We ran r2SCAN with HSE06 band edges on Si at an interstitial site in AlGa3P4 (P-43m, no. 215) (chemically ordered alloy) (remark: a lower state may be missing; such peaks were too low in GaN) and found that its emission peak if radiative (hole capture at charge +1) is 1.22 eV.